Calculated properties

Crystal; Symmetry; System; Functional; Remark; Dissociative chemisorption energy of NH3 with fragments on neighbouring sites at the r²SCAN level [eV]
Ti2CO (100) surface; I4_1/amd, #141; -; r2SCAN meta-GGA; on (100), N next to Ti, H to C; -0.18
NiAs-type TiAs (10-10) surface; P6_3/mmc, #194; -; r2SCAN meta-GGA; on (10−10), N next to Ti, H to As; -1.35
BaCuN; C2/c; (001) surface; r2SCAN meta-GGA; on the second side of (001), nearest to Ba and N; -2.18
Ba4As2Br (10-110) surface; R-3m, #166; -; r2SCAN meta-GGA; on (1 0 −1 10), N next to Ba, H to As; -0.22
GaY4CaS4 (001) surface; I4/m, #87; -; r2SCAN meta-GGA; on (001), N next to Ca and Y, H to Ga and Y; -1.09
SnZnBa6O2 (010) surface; Pmma, #51; -; r2SCAN meta-GGA; on the Ba side of (010), N next to Ba, H to O; -0.64
Ga6Cu6Y (001) surface; Immm, #71; -; r2SCAN meta-GGA; on the YCu2Ga2 side of (001), nearest to Cu; -1.47
Mn3V2As3 (0001) surface; P6_3/mcm, #193; -; r2SCAN meta-GGA; on (0001), N next to V, H to Mn and V; -0.74
LuTiO3; Cc; (010) surface; r2SCAN meta-GGA; on (010), N next to Ti, H to O; -0.91
Mn2Mg3Te5 (100) surface; Imm2, #44; -; r2SCAN meta-GGA; on (100), next to Mn; 1.51
Sn2CoLa (131) surface; Cmcm, #63; -; r2SCAN meta-GGA; on (131), next to Co and La; -1.14
Sn2K2O3 (201) surface; I2_13, #199; -; r2SCAN meta-GGA; on (201), N next to Sn, H to O; -1.49